Relaxed structures from a DFT study of Ga on Al's site at the Al core of the 90° Shockley partial in AlSb (F-43m)

They can include metastable forms and reference structures, such as a clean host or a free molecule. Learned potentials proposed many of the starting structures, and made any amorphous part.

The defect in the dipole's cell (Al287GaSb288), relaxed in r2SCAN:
576
Lattice="21.3824 -21.4636 0.0156 23.9224 21.4636 -0.0279 0 0 17.4789" pbc="T T T"
Sb 22.246 -18.338 0.013
Al 24.746 -17.435 0.016
Sb 24.635 -14.757 0.01
Sb 17.071 -14.743 0.012
Al 19.601 -13.849 0.014
Sb 11.959 -11.171 0.024
Sb 19.564 -11.168 0.01
Al 22.092 -10.279 0.008
Sb 22.127 -7.6 0.009
Sb 29.621 -7.618 0
Al 32.133 -6.757 0.023
Al 9.371 -6.665 0.019
Al 17.096 -6.689 0.001
Al 24.651 -6.702 0.005
Sb 32.193 -4.079 0.023
Sb 9.275 -3.987 0.019
Sb 24.782 -4.021 0.004
Al 4.176 -3.118 0.015
Al 19.793 -3.126 0.001
Al 27.308 -3.114 -0.004
Sb 20.166 -0.465 -0.004
Al 1.234 0.454 0.025
Sb 23.028 3.125 -0.002
Sb 38.587 3.09 0.015
Al 25.564 4.04 -0.002
Al 41.112 4.042 -0.008
Al 18.126 4.08 0.002
Sb 18.202 6.735 0.007
Sb 25.688 6.715 0.002
Sb 33.327 6.655 0.037
Al 20.702 7.615 0.001
Al 28.224 7.603 0.008
Al 35.872 7.583 0.004
Sb 13.213 10.249 -0.014
Sb 20.727 10.282 0.006
Sb 28.266 10.284 0.003
Al 15.717 11.116 0.029
Al 23.229 11.187 -0.003
Al 30.798 11.18 0.017
Sb 23.189 13.863 -0.006
Sb 30.771 13.865 -0.001
Al 18.183 14.67 -0.008
Al 25.699 14.762 -0.009
Sb 25.583 17.438 -0.018
Al 20.546 18.313 -0.017
Sb 3.788 -0.451 0.09
Al 8.646 0.431 0.06
Al 33.303 3.951 0.091
Sb 15.691 13.776 0.075
Al 34.714 -3.28 0.216
Al 15.096 0.671 0.315
Sb 35.247 -0.669 0.736
Al 12.729 0.662 1.392
Sb 37.892 -0.665 1.934
Sb 13.322 -3.888 2.017
Al 13.262 -6.593 2.116
Sb 31.343 -0.501 2.13
Al 26.472 0.467 2.108
Sb 11.94 3.169 2.055
Al 7.065 4.077 2.143
Al 14.384 4.148 2.148
Al 9.475 7.63 2.12
Sb 18.487 -18.32 2.195
Al 21.002 -17.419 2.199
Sb 20.873 -14.746 2.195
Sb 28.365 -14.725 2.171
Al 15.756 -13.884 2.198
Al 23.388 -13.855 2.193
Sb 15.75 -11.182 2.19
Sb 23.344 -11.18 2.189
Sb 30.828 -11.181 2.167
Al 33.347 -10.363 2.182
Al 18.292 -10.277 2.197
Al 25.853 -10.278 2.19
Al 10.695 -10.228 2.213
Sb 33.336 -7.715 2.188
Sb 18.333 -7.588 2.202
Sb 25.881 -7.605 2.188
Sb 10.708 -7.515 2.201
Al 20.877 -6.702 2.195
Al 28.394 -6.724 2.182
Sb 5.493 -3.994 2.208
Sb 21.012 -4.021 2.2
Sb 28.493 -4.045 2.18
Al 38.259 -3.308 2.191
Al 31.003 -3.178 2.202
Al 15.969 -3.066 2.159
Al 23.555 -3.113 2.185
Al 8.02 -3.041 2.245
Sb 23.912 -0.445 2.167
Al 19.043 0.444 2.217
Al 42.795 0.477 2.153
Sb 4.605 3.115 2.184
Sb 19.296 3.118 2.188
Sb 26.837 3.131 2.172
Al 37.183 3.899 2.196
Al 21.805 4.027 2.188
Al 29.415 4.002 2.181
Sb 37.134 6.618 2.181
Sb 21.927 6.702 2.187
Sb 29.505 6.691 2.186
Sb 14.451 6.79 2.184
Al 16.964 7.605 2.193
Al 24.439 7.615 2.187
Al 32.061 7.568 2.231
Sb 16.974 10.261 2.209
Sb 24.483 10.293 2.185
Sb 32.092 10.276 2.201
Al 19.47 11.158 2.191
Al 27.004 11.195 2.186
Sb 19.429 13.826 2.191
Sb 26.979 13.877 2.18
Al 21.921 14.74 2.18
Al 29.504 14.788 2.186
Sb 21.8 17.414 2.168
Al 24.29 18.33 2.165
Sb 23.932 21.002 2.172
Al 35.83 -6.863 2.301
Sb 16.549 -0.447 2.253
Al 5.104 0.459 2.254
Sb 34.535 3.038 2.326
Sb 35.794 -4.21 2.428
Sb 7.705 -0.368 2.416
Al 33.79 0.458 2.66
Sb 12.769 -0.403 3.927
Al 38.905 0.457 4.237
Sb 14.507 -7.516 4.339
Al 12.164 -3 4.262
Sb 27.59 -0.454 4.332
Sb 41.491 -0.46 4.277
Al 30.095 0.463 4.259
Sb 15.553 3.111 4.311
Al 41.107 4.032 4.344
Al 10.737 4.115 4.266
Sb 10.721 6.772 4.293
Al 20.547 18.335 4.346
Sb 22.255 -18.334 4.383
Al 24.756 -17.433 4.386
Sb 17.068 -14.754 4.377
Sb 24.63 -14.762 4.378
Al 19.6 -13.858 4.378
Al 27.129 -13.867 4.372
Sb 11.96 -11.181 4.389
Sb 19.567 -11.179 4.375
Sb 27.077 -11.2 4.371
Al 22.093 -10.287 4.374
Al 29.581 -10.33 4.357
Al 14.488 -10.226 4.365
Sb 29.574 -7.675 4.367
Sb 22.131 -7.609 4.372
Al 32.094 -6.896 4.373
Al 17.071 -6.656 4.384
Al 24.651 -6.704 4.37
Al 9.453 -6.539 4.391
Sb 32.089 -4.26 4.363
Sb 39.484 -4.104 4.405
Sb 17.169 -3.967 4.393
Sb 24.778 -4.028 4.366
Sb 9.482 -3.808 4.395
Al 4.147 -3.131 4.382
Al 19.76 -3.106 4.381
Al 27.298 -3.127 4.362
Sb 3.779 -0.461 4.378
Al 15.269 0.425 4.408
Al 1.254 0.462 4.357
Al 22.71 0.457 4.389
Sb 23.043 3.125 4.368
Sb 30.665 3.096 4.393
Sb 38.563 3.116 4.362
Sb 8.242 3.255 4.359
Al 18.054 4.006 4.364
Al 25.58 4.036 4.359
Sb 33.322 6.643 4.443
Sb 18.169 6.681 4.376
Sb 25.704 6.717 4.365
Al 13.215 7.64 4.365
Al 20.674 7.582 4.37
Al 28.24 7.618 4.366
Al 35.872 7.57 4.374
Sb 13.207 10.288 4.373
Sb 20.712 10.254 4.37
Sb 28.292 10.308 4.366
Al 15.727 11.105 4.402
Al 23.214 11.171 4.37
Al 30.828 11.227 4.376
Sb 15.712 13.754 4.446
Sb 23.177 13.847 4.365
Sb 30.839 13.933 4.365
Al 18.184 14.69 4.386
Al 25.686 14.749 4.362
Sb 25.562 17.423 4.352
Sb 20.153 -0.445 4.452
Al 33.289 3.937 4.511
Al 34.51 -3.306 4.606
Al 8.821 0.665 4.702
Sb 34.008 -0.684 5.144
Al 11.183 0.653 5.778
Sb 31.35 -0.672 6.311
Sb 11.913 3.165 6.432
Sb 30.831 -11.185 6.541
Sb 15.77 -11.149 6.546
Al 13.258 -6.595 6.545
Sb 13.313 -3.887 6.536
Al 30.956 -3.303 6.537
Sb 37.9 -0.511 6.473
Al 26.456 0.483 6.54
Al 42.778 0.462 6.467
Al 14.406 4.036 6.509
Al 21.793 4.013 6.548
Sb 14.437 6.704 6.531
Al 9.482 7.619 6.495
Al 24.437 7.601 6.549
Sb 26.968 13.858 6.545
Al 21.921 14.746 6.548
Al 29.491 14.761 6.544
Sb 21.804 17.425 6.534
Al 24.296 18.339 6.536
Sb 23.957 21.016 6.513
Sb 18.463 -18.332 6.561
Al 20.986 -17.433 6.567
Sb 20.862 -14.757 6.567
Sb 28.364 -14.72 6.573
Al 23.379 -13.867 6.565
Al 15.799 -13.837 6.561
Sb 23.333 -11.191 6.563
Al 18.31 -10.267 6.558
Al 25.843 -10.295 6.555
Al 33.34 -10.333 6.574
Al 10.696 -10.232 6.574
Sb 33.332 -7.682 6.584
Sb 18.349 -7.587 6.552
Sb 25.862 -7.625 6.558
Sb 10.707 -7.52 6.572
Al 35.838 -6.853 6.64
Al 28.374 -6.762 6.554
Al 20.89 -6.703 6.556
Sb 28.443 -4.096 6.555
Sb 5.467 -4.027 6.558
Sb 21.025 -4.027 6.551
Al 38.22 -3.193 6.567
Al 7.982 -3.063 6.562
Al 23.567 -3.118 6.553
Al 15.926 -3.035 6.6
Sb 23.934 -0.454 6.564
Al 4.893 0.449 6.607
Al 18.83 0.451 6.62
Sb 4.601 3.126 6.56
Sb 19.271 3.109 6.554
Sb 26.819 3.145 6.554
Al 29.38 4.035 6.552
Al 37.278 4.021 6.582
Al 7.072 4.083 6.573
Sb 21.92 6.692 6.553
Sb 29.493 6.716 6.56
Sb 37.192 6.705 6.558
Al 16.941 7.576 6.561
Al 32.043 7.6 6.599
Sb 16.966 10.239 6.584
Sb 24.479 10.28 6.552
Sb 32.085 10.297 6.569
Al 19.467 11.133 6.557
Al 27 11.178 6.551
Sb 19.44 13.799 6.555
Sb 35.806 -4.199 6.718
Sb 7.38 -0.444 6.666
Sb 34.74 3.089 6.701
Sb 16.218 -0.364 6.767
Al 35.471 0.502 7.023
Sb 11.15 -0.432 8.291
Al 11.795 -3.029 8.624
Al 39.151 0.448 8.605
Al 30.356 0.458 8.614
Al 10.749 4.101 8.629
Al 27.125 -13.824 8.746
Sb 19.563 -11.168 8.75
Sb 27.091 -11.158 8.743
Al 14.498 -10.258 8.736
Al 22.091 -10.279 8.747
Al 29.603 -10.287 8.726
Sb 14.54 -7.566 8.707
Sb 22.127 -7.599 8.748
Sb 29.621 -7.618 8.74
Al 17.095 -6.689 8.74
Al 24.651 -6.702 8.744
Sb 39.475 -4.131 8.724
Sb 17.226 -4.013 8.734
Sb 24.781 -4.021 8.743
Al 19.792 -3.125 8.74
Al 27.308 -3.114 8.735
Sb 20.164 -0.464 8.737
Sb 27.764 -0.453 8.661
Sb 41.654 -0.468 8.686
Al 22.69 0.46 8.723
Sb 8.307 3.118 8.725
Sb 23.028 3.126 8.738
Sb 30.697 3.116 8.711
Sb 15.637 3.262 8.73
Al 25.564 4.04 8.738
Al 41.112 4.042 8.732
Al 18.128 4.081 8.741
Sb 18.203 6.736 8.747
Sb 25.688 6.715 8.741
Sb 10.714 6.754 8.677
Al 13.22 7.598 8.715
Al 20.703 7.615 8.74
Al 28.224 7.603 8.747
Al 35.871 7.583 8.743
Sb 13.214 10.25 8.725
Sb 20.727 10.282 8.746
Sb 28.266 10.285 8.743
Al 23.23 11.188 8.737
Sb 23.189 13.864 8.733
Sb 30.772 13.865 8.739
Al 18.183 14.67 8.731
Al 25.7 14.763 8.731
Sb 25.584 17.439 8.722
Al 20.546 18.314 8.722
Sb 22.247 -18.338 8.754
Al 24.748 -17.436 8.757
Sb 24.635 -14.758 8.75
Sb 17.071 -14.742 8.751
Al 19.601 -13.849 8.753
Sb 11.959 -11.171 8.763
Al 32.133 -6.757 8.762
Al 9.372 -6.663 8.76
Sb 32.193 -4.079 8.762
Sb 9.277 -3.985 8.763
Al 4.177 -3.116 8.756
Sb 3.79 -0.45 8.842
Al 8.663 0.429 8.819
Al 1.236 0.454 8.769
Sb 38.587 3.09 8.754
Al 33.303 3.951 8.83
Sb 33.327 6.655 8.776
Al 15.718 11.116 8.768
Al 30.798 11.181 8.757
Sb 15.692 13.776 8.814
Al 34.713 -3.281 8.955
Al 15.098 0.674 9.055
Sb 35.247 -0.669 9.475
Al 12.731 0.665 10.132
Sb 37.892 -0.665 10.674
Sb 13.324 -3.891 10.757
Al 26.472 0.467 10.847
Sb 11.941 3.172 10.794
Sb 18.486 -18.32 10.934
Al 21.002 -17.419 10.939
Sb 20.873 -14.746 10.934
Sb 28.367 -14.733 10.913
Al 15.756 -13.884 10.937
Al 23.387 -13.855 10.932
Sb 15.75 -11.182 10.929
Sb 23.344 -11.18 10.928
Sb 30.828 -11.181 10.906
Al 33.347 -10.363 10.922
Al 18.292 -10.277 10.936
Al 25.853 -10.278 10.929
Sb 33.336 -7.715 10.928
Sb 18.333 -7.588 10.941
Sb 25.881 -7.605 10.927
Sb 10.709 -7.516 10.941
Al 20.877 -6.702 10.934
Al 28.394 -6.724 10.921
Al 13.263 -6.595 10.857
Sb 5.498 -3.988 10.949
Sb 21.012 -4.021 10.939
Sb 28.493 -4.046 10.92
Al 38.258 -3.308 10.931
Al 31.003 -3.178 10.941
Al 15.97 -3.068 10.899
Al 23.555 -3.112 10.924
Sb 31.343 -0.502 10.869
Sb 23.911 -0.445 10.906
Al 42.793 0.477 10.893
Sb 4.608 3.115 10.924
Sb 19.296 3.117 10.928
Sb 26.837 3.131 10.911
Al 37.183 3.899 10.936
Al 21.805 4.027 10.928
Al 29.415 4.002 10.921
Al 7.072 4.066 10.888
Al 14.385 4.149 10.886
Sb 37.134 6.618 10.92
Sb 21.927 6.702 10.927
Sb 29.505 6.691 10.925
Sb 14.452 6.791 10.924
Al 9.474 7.63 10.858
Al 16.964 7.605 10.932
Al 24.439 7.615 10.927
Sb 16.974 10.261 10.949
Sb 24.483 10.294 10.925
Sb 32.092 10.275 10.941
Al 19.47 11.158 10.931
Al 27.004 11.197 10.926
Sb 19.43 13.827 10.93
Sb 26.981 13.879 10.92
Al 21.921 14.741 10.92
Al 29.507 14.792 10.926
Sb 21.8 17.414 10.908
Al 24.289 18.33 10.905
Sb 23.929 21.002 10.912
Al 10.695 -10.228 10.952
Al 35.83 -6.863 11.041
Al 8.025 -3.028 10.989
Sb 16.547 -0.448 10.994
Al 19.041 0.444 10.958
Al 5.121 0.462 11.003
Al 32.061 7.568 10.971
Sb 34.535 3.038 11.065
Sb 35.794 -4.21 11.168
Sb 7.729 -0.353 11.186
Al 33.79 0.458 11.399
Sb 12.767 -0.409 12.663
Al 12.162 -3.007 13.002
Sb 41.489 -0.461 13.016
Al 30.095 0.463 12.998
Al 38.904 0.457 12.976
Sb 15.551 3.111 13.05
Al 10.727 4.121 12.997
Sb 10.72 6.775 13.032
Sb 22.255 -18.333 13.122
Al 24.757 -17.432 13.124
Sb 17.068 -14.753 13.116
Sb 24.63 -14.761 13.117
Al 19.6 -13.858 13.117
Al 27.13 -13.867 13.11
Sb 11.96 -11.182 13.129
Sb 19.567 -11.179 13.115
Sb 27.077 -11.2 13.11
Al 22.093 -10.287 13.113
Al 29.58 -10.329 13.097
Al 14.488 -10.227 13.105
Sb 29.574 -7.675 13.106
Sb 22.131 -7.609 13.112
Sb 14.507 -7.517 13.079
Al 32.094 -6.896 13.113
Al 17.072 -6.656 13.124
Al 24.651 -6.704 13.109
Al 9.453 -6.54 13.131
Sb 32.089 -4.26 13.103
Sb 39.483 -4.104 13.145
Sb 17.17 -3.968 13.133
Sb 24.778 -4.028 13.105
Sb 9.483 -3.81 13.136
Al 4.147 -3.129 13.121
Al 19.761 -3.106 13.12
Al 27.298 -3.127 13.101
Sb 3.777 -0.459 13.116
Sb 27.591 -0.454 13.071
Al 1.253 0.463 13.095
Al 22.711 0.457 13.129
Sb 23.043 3.125 13.108
Sb 30.665 3.096 13.133
Sb 38.562 3.116 13.101
Sb 8.246 3.234 13.104
Al 18.054 4.006 13.105
Al 25.58 4.036 13.099
Al 41.107 4.032 13.084
Sb 18.169 6.68 13.115
Sb 25.704 6.718 13.104
Al 13.214 7.639 13.104
Al 20.674 7.581 13.109
Al 28.24 7.618 13.106
Al 35.872 7.569 13.114
Sb 13.207 10.288 13.113
Sb 20.712 10.254 13.11
Sb 28.292 10.308 13.105
Al 15.727 11.105 13.142
Al 23.214 11.171 13.11
Al 30.828 11.227 13.116
Sb 23.178 13.847 13.104
Sb 30.839 13.933 13.104
Al 18.184 14.69 13.125
Al 25.686 14.749 13.101
Sb 25.563 17.424 13.091
Al 20.547 18.334 13.086
Sb 20.154 -0.445 13.192
Al 15.268 0.426 13.15
Sb 33.323 6.643 13.182
Sb 15.711 13.754 13.186
Al 34.51 -3.306 13.345
Al 33.289 3.937 13.25
Ga 8.901 0.66 13.455
Sb 34.008 -0.684 13.883
Al 11.205 0.652 14.517
Sb 31.35 -0.671 15.05
Sb 37.899 -0.511 15.213
Al 42.776 0.462 15.206
Sb 11.902 3.171 15.166
Al 14.402 4.032 15.247
Al 9.481 7.62 15.234
Sb 18.462 -18.332 15.3
Al 20.985 -17.432 15.306
Sb 20.862 -14.756 15.306
Sb 28.363 -14.721 15.311
Al 23.379 -13.867 15.304
Al 15.799 -13.838 15.301
Sb 23.333 -11.191 15.302
Sb 30.831 -11.184 15.281
Sb 15.771 -11.15 15.285
Al 18.31 -10.268 15.298
Al 25.842 -10.294 15.293
Al 33.339 -10.333 15.314
Al 10.696 -10.234 15.313
Sb 33.332 -7.682 15.324
Sb 18.349 -7.588 15.292
Sb 25.862 -7.624 15.297
Sb 10.708 -7.522 15.311
Al 28.374 -6.762 15.294
Al 20.89 -6.703 15.296
Al 13.258 -6.596 15.285
Sb 28.443 -4.096 15.294
Sb 5.468 -4.026 15.296
Sb 21.025 -4.028 15.29
Sb 13.314 -3.889 15.276
Al 30.956 -3.303 15.276
Al 38.22 -3.193 15.306
Al 7.981 -3.054 15.299
Al 23.567 -3.118 15.293
Al 15.927 -3.036 15.34
Sb 23.935 -0.454 15.303
Al 4.899 0.453 15.338
Al 26.457 0.482 15.279
Sb 4.601 3.128 15.298
Sb 19.27 3.109 15.294
Sb 26.819 3.145 15.294
Al 21.793 4.013 15.288
Al 29.38 4.035 15.292
Al 37.278 4.021 15.322
Al 7.073 4.082 15.306
Sb 14.434 6.701 15.271
Sb 21.92 6.692 15.293
Sb 29.493 6.716 15.299
Sb 37.192 6.705 15.297
Al 16.939 7.574 15.301
Al 24.437 7.601 15.289
Al 32.043 7.599 15.338
Sb 16.964 10.237 15.324
Sb 24.479 10.28 15.291
Sb 32.085 10.297 15.308
Al 19.466 11.132 15.296
Al 27 11.179 15.29
Sb 19.439 13.798 15.295
Sb 26.968 13.858 15.284
Al 21.921 14.745 15.287
Al 29.491 14.763 15.283
Sb 21.803 17.425 15.274
Al 24.295 18.339 15.275
Sb 23.954 21.016 15.25
Al 35.838 -6.853 15.379
Sb 7.388 -0.434 15.376
Al 18.831 0.451 15.36
Sb 34.74 3.089 15.44
Sb 35.806 -4.2 15.458
Sb 16.219 -0.365 15.507
Al 35.47 0.502 15.763
Sb 11.138 -0.431 17.027
Al 39.151 0.448 17.345
Sb 14.54 -7.566 17.447
Al 11.793 -3.03 17.36
Sb 27.764 -0.453 17.4
Sb 41.655 -0.468 17.426
Al 30.356 0.458 17.354
Al 10.744 4.1 17.372
Sb 10.712 6.754 17.416
Al 27.124 -13.821 17.482
Sb 27.091 -11.156 17.481
Al 14.499 -10.258 17.476
Al 29.603 -10.287 17.466
Sb 39.475 -4.131 17.464
Sb 17.226 -4.013 17.474
Al 22.692 0.46 17.462
Sb 8.301 3.12 17.464
Sb 30.697 3.116 17.45
Sb 15.633 3.26 17.469
Al 13.219 7.597 17.455
